First-principles data

Calculations on Pb₂Ge₄SeTe₅ [C2/m] with PBEsol yield a mean distance from the Pb site to its 6 nearest neighbours of 3.111 Å.

With r2SCAN, we obtain for La₄PbAsTe₂ [P2/m] a mean distance from the Pb site to its 6 nearest neighbours of 3.199 Å.

Calculations on Pb₂GeTe₄ [P2₁/m] with r2SCAN yield a mean distance from the Pb site to its 6 nearest neighbours of 3.369 Å.

Calculations on Zn₂Pb₂GeO₈ [C2/m] with r2SCAN yield a mean distance from the Pb site to its 6 nearest neighbours of 2.183 Å.

With r2SCAN+rVV10, we obtain for CaPbCl₄ [C2/m] a mean distance from the Pb site to its 6 nearest neighbours of 2.895 Å.

Calculations on PbGe₃SSe₃ [Cm] with PBEsol yield a mean distance from the Pb site to its 6 nearest neighbours of 2.985 Å.

With r2SCAN, we obtain for Li₂Sn₃PbTe₆ [C2/m] a mean distance from the Pb site to its 6 nearest neighbours of 3.164 Å.

Calculations on IrPbTe4 [P2/m] with r2SCAN+rVV10 yield a mean distance from the Pb site to its 6 nearest neighbours of 3.087 Å.

With rev-vdW-DF2, we obtain for PbClI [C2/m] a mean distance from the Pb site to its 6 nearest neighbours of 3.080 Å.

With r2SCAN+rVV10, we obtain for PbBiTe₃ [P2₁/m] a mean distance from the Pb site to its 6 nearest neighbours of 3.221 Å.

With PBEsol, we obtain for Ca₂Pb₄Se₃S₃ [P2/m] a mean distance from the Pb site to its 6 nearest neighbours of 3.007 Å.